We ran r2SCAN+rVV10 shifted to the HSE06 gap on C$_{4}$H$_{8}$CuO$_{6}$ in P-1, #2 and found that its photon energy at which the direct absorption coefficient reaches 1 μm⁻¹ is 4.21 eV, its calculated E$_{onset}$ − E$_{g}$ is 0.04 eV, its photon energy at which the direct absorption coefficient reaches 10 μm⁻¹ is 4.42 eV, its direct absorption coefficient at 589 nm is 0.00 per μm and its ideal solar cell efficiency η (thickness L = 0.5 μm, direct absorption) is 0.0 %.
When C$_{12}$H$_{22}$CdN$_{4}$O$_{14}$ in P-1, #2 is calculated with r2SCAN+rVV10 shifted to the HSE06 gap, the photon energy at which the direct absorption coefficient reaches 1 μm⁻¹ is 4.37 eV, the calculated E$_{onset}$ − E$_{g}$ is 0.01 eV, the photon energy at which the direct absorption coefficient reaches 10 μm⁻¹ is 4.42 eV, the direct absorption coefficient at 589 nm is 0.00 per μm and the ideal solar cell efficiency η (thickness L = 0.5 μm, direct absorption) is 0.0 %.